Simulation summary

crystal  space group  theory  remark  result
MoCoPt₂  No. 123  PBEsol  -  volume 13.9 Å³ per atom
PAt₃  No. 148  rev-vdW-DF2  -  hole mass (harmonic mean over directions) 0.680 m_e
HfAg  No. 129  PBEsol  -  density of states within about 0.2 eV of the Fermi level 0.525 states/eV per atom; mean Fermi velocity 5.027 10⁵ m/s; shear modulus (Hill average) 58.39 GPa; Young's modulus (Hill average) 152.8 GPa; elastic constant C11 179.9 GPa; elastic constant C12 111.7 GPa
TaMoW₂  No. 225  SCAN  doubtful: it includes the strain energy of another functional's geometry  formation energy -0.07 eV per atom